With r2SCAN+U, we obtain for MnOs2O6 (manganese osmium oxide) (space group P-31m) a gain of the lowest order found, collinear or not, over the try's own of 11.0 meV per magnetic atom, a gain of a non-collinear order with the crystal held of 8.9 meV per magnetic atom, an angle between the nearest spins that lie on no one line of 95 °, a gain of a non-collinear order over the lowest collinear one of 11.0 meV per magnetic atom, a gain of a non-coplanar order over the lowest flat or collinear one of 0.0 meV per magnetic atom and a lead of the lowest order, collinear or not, over parallel spins of 214 meV per magnetic atom.
With DFT-r2SCAN, we obtain for a (1 0 3)-oriented surface of LiZn2InTe4 (lithium zinc indium telluride) (space group I-4) a surface energy of 0.4 J/m2.
Calculations on orthoferrite TbFeO3 with DFT-r2SCAN yield a largest altermagnetic splitting of 0.10 eV, a mean altermagnetic splitting of 0.018 eV and a lead of the best altermagnetic order over the best other of 36.5 meV per magnetic atom.
Calculations on TcN (technetium mononitride) (space group P4/mbm) with DFT-r2SCAN yield a formation energy of -0.1 eV/atom.